WZrSiGe in Pmm2 by DFT (r2SCAN) -> DOS near EF (about ±0.2 eV) 0.390 states/eV per atom